DFT results

Within HSE06, monoclinic CdBH<sub>5</sub> [C2/c] ((001) plane strained biaxially by -1.5%, remaining dimensions unchanged) is found to have a theoretical E<sub>gap</sub> of 3.5 eV.